DFT results

| compound | system | functional | remark | result |
|---|---|---|---|---|
| gas-phase reaction MoO2(acac)2 + cyclo[NHSiH2NHSiH2] → MoO(cyclo[NSiH2NHSiH2])(acac)2(OH) | second reactant: a molecular model of a silazane ring of two Si; surface modeled: silicon nitride; acac: acetylacetonate | ωB97M-V//ωB97X-D3(BJ) | - | transmission coefficient κ (Eckart tunneling, highest TS, 100 °C) 6.6; transmission coefficient κ (Eckart tunneling, highest TS, 200 °C) 2.8; transmission coefficient κ (Eckart tunneling, highest TS, 300 °C) 2; transmission coefficient κ (Eckart tunneling, highest TS, 400 °C) 1.6 |
| the gas-phase abstraction SiH2I2 + SiCl3 → SiH2I + SiCl3I | - | ωB97M-V//ωB97X-D3(BJ) | - | transmission coefficient κ (Eckart tunneling, highest TS, 100 °C) 1; transmission coefficient κ (Eckart tunneling, highest TS, 200 °C) 1; transmission coefficient κ (Eckart tunneling, highest TS, 300 °C) 1; transmission coefficient κ (Eckart tunneling, highest TS, 400 °C) 1 |
| gas-phase ligand exchange Ti(CH3)CpCl2 + Al(CH3)3 → Ti(CH3)2CpCl + Al(CH3)2Cl | - | ωB97M-V//ωB97X-D3(BJ) | - | transmission coefficient κ (Eckart tunneling, highest TS, 100 °C) 1; transmission coefficient κ (Eckart tunneling, highest TS, 200 °C) 1; transmission coefficient κ (Eckart tunneling, highest TS, 300 °C) 1; transmission coefficient κ (Eckart tunneling, highest TS, 400 °C) 1 |
| reaction RhCl3(g) + SiH3N(CH3)2(g) → Rh(N(CH3)2)Cl2(g) + SiH3Cl(g) (ligand exchange) | - | ωB97M-V//ωB97X-D3(BJ) | - | Eckart tunnelling factor κ for the highest singlet-path TS at 100 °C 1; Eckart tunnelling factor κ for the highest singlet-path TS at 200 °C 1; Eckart tunnelling factor κ for the highest singlet-path TS at 300 °C 1; Eckart tunnelling factor κ for the highest singlet-path TS at 400 °C 1 |
| the gas-phase silylation Mo(CH2CHCH2)4 + SiH4 → Mo(CH2CHCH2)3(SiH3) + CH3CHCH2 | - | ωB97M-V//ωB97X-D3(BJ) | - | transmission coefficient κ (Eckart tunneling, highest TS, 100 °C) 1.4; transmission coefficient κ (Eckart tunneling, highest TS, 200 °C) 1.2; transmission coefficient κ (Eckart tunneling, highest TS, 300 °C) 1.1; transmission coefficient κ (Eckart tunneling, highest TS, 400 °C) 1.1 |
| gas-phase abstraction Rh(MeCp)(chd) + O → Rh(cyclo[C(CH2)CHCHCHCH])(chd) + OH | chd: 1,3-cyclohexadiene | ωB97M-V//ωB97X-D3(BJ) | - | transmission coefficient κ (Eckart tunneling, highest TS, 100 °C) 1; transmission coefficient κ (Eckart tunneling, highest TS, 200 °C) 1; transmission coefficient κ (Eckart tunneling, highest TS, 300 °C) 1; transmission coefficient κ (Eckart tunneling, highest TS, 400 °C) 1 |
| protonolysis reaction Nb(CH3O)Cl4(g) + CH3OH(g) → Nb(CH3O)2Cl3(g) + HCl(g) | - | ωB97M-V//ωB97X-D3(BJ) | - | transmission coefficient κ (Eckart tunneling, highest TS, 100 °C) 1; transmission coefficient κ (Eckart tunneling, highest TS, 200 °C) 1; transmission coefficient κ (Eckart tunneling, highest TS, 300 °C) 1; transmission coefficient κ (Eckart tunneling, highest TS, 400 °C) 1 |
| ligand exchange Nb(N(CH3)2)5 + Si2H6 → NbH(N(CH3)2)4 + CH3N(CH3)SiH2SiH3 in the gas phase | - | ωB97M-V//ωB97X-D3(BJ) | - | transmission coefficient κ (Eckart tunneling, highest TS, 100 °C) 1; transmission coefficient κ (Eckart tunneling, highest TS, 200 °C) 1; transmission coefficient κ (Eckart tunneling, highest TS, 300 °C) 1; transmission coefficient κ (Eckart tunneling, highest TS, 400 °C) 1 |
| gas-phase abstraction Cu(N,N'-diisopropylacetamidinate) + O → Cu(CH3CH(CH3)NC(CH2)NCH(CH3)CH3) + OH | iPr-amd: N,N'-diisopropylacetamidinate | ωB97M-V//ωB97X-D3(BJ) | - | transmission coefficient κ (Eckart tunneling, highest TS, 100 °C) 1; transmission coefficient κ (Eckart tunneling, highest TS, 200 °C) 1; transmission coefficient κ (Eckart tunneling, highest TS, 300 °C) 1; transmission coefficient κ (Eckart tunneling, highest TS, 400 °C) 1 |
| gas-phase protolysis Pt(CH3)3Cp + PH3 → Pt(CH3)2(PH2)Cp + CH4 | - | ωB97M-V//ωB97X-D3(BJ) | - | transmission coefficient κ (Eckart tunneling, highest TS, 100 °C) 2.1; transmission coefficient κ (Eckart tunneling, highest TS, 200 °C) 1.5; transmission coefficient κ (Eckart tunneling, highest TS, 300 °C) 1.3; transmission coefficient κ (Eckart tunneling, highest TS, 400 °C) 1.2 |
| gas-phase oxygen transfer Cu(acac) + N2O → CuO(acac) + N2 | acac: acetylacetonate | ωB97M-V//ωB97X-D3(BJ) | - | Eckart tunnelling correction κ (triplet path, highest transition state, 100 °C) 1; Eckart tunnelling correction κ (triplet path, highest transition state, 200 °C) 1; Eckart tunnelling correction κ (triplet path, highest transition state, 300 °C) 1; Eckart tunnelling correction κ (triplet path, highest transition state, 400 °C) 1 |
| gas-phase reaction Ru(cyclo[CHCHCHCHN])(EtCp) + Si(NH2)4 → Ru(cyclo[CHCHCHCHN])(NH2) + Si(NH2)3(cyclo[C(CH2CH3)CHCHCHCH]) | second reactant: a molecular model of an amino group; surface modeled: silicon nitride | ωB97M-V//ωB97X-D3(BJ) | - | transmission coefficient κ (Eckart tunneling, highest TS, 100 °C) 1; transmission coefficient κ (Eckart tunneling, highest TS, 200 °C) 1; transmission coefficient κ (Eckart tunneling, highest TS, 300 °C) 1; transmission coefficient κ (Eckart tunneling, highest TS, 400 °C) 1 |
| gas-phase protolysis Pt(CH3)3Cp + HCOOH → Pt(HCOO)(CH3)3 + CpH | - | ωB97M-V//ωB97X-D3(BJ) | - | transmission coefficient κ (Eckart tunneling, highest TS, 100 °C) 4.5; transmission coefficient κ (Eckart tunneling, highest TS, 200 °C) 2.5; transmission coefficient κ (Eckart tunneling, highest TS, 300 °C) 1.9; transmission coefficient κ (Eckart tunneling, highest TS, 400 °C) 1.6 |
| the gas-phase protolysis MoH2(EtCp)2 + N2H4 → MoH(NH2NH)(EtCp)2 + H2 | - | ωB97M-V//ωB97X-D3(BJ) | - | transmission coefficient κ (Eckart tunneling, highest TS, 100 °C) 1.2; transmission coefficient κ (Eckart tunneling, highest TS, 200 °C) 1.1; transmission coefficient κ (Eckart tunneling, highest TS, 300 °C) 1.1; transmission coefficient κ (Eckart tunneling, highest TS, 400 °C) 1.1 |
| the gas-phase protolysis BCl3 + (CH3)3CNH2 → BCl2NHC(CH3)3 + HCl | - | ωB97M-V//ωB97X-D3(BJ) | - | transmission coefficient κ (Eckart tunneling, highest TS, 100 °C) 1.1; transmission coefficient κ (Eckart tunneling, highest TS, 200 °C) 1.1; transmission coefficient κ (Eckart tunneling, highest TS, 300 °C) 1; transmission coefficient κ (Eckart tunneling, highest TS, 400 °C) 1 |
| vapor-phase conversion of Ru(C6H6) into RuH(C6H6)(CH3) via CH4 oxidative addition | - | ωB97M-V//ωB97X-D3(BJ) (ωB97X-V for some structures) | spin-contaminated | Eckart tunnelling factor κ for the highest singlet-path TS at 100 °C 1.5; Eckart tunnelling factor κ for the highest singlet-path TS at 200 °C 1.3; Eckart tunnelling factor κ for the highest singlet-path TS at 300 °C 1.2; Eckart tunnelling factor κ for the highest singlet-path TS at 400 °C 1.1 |